First-principles data

| compound | symmetry | functional | remark | alloy formation enthalpy from the Pnma parent compounds ScAlO3 and ScInO3 [meV atom⁻¹] |
|---|---|---|---|---|
| Sc4AlIn3O12 | P-1 | PBEsol | doubtful: the cell and its end members may not have kept one structure | 17.37 |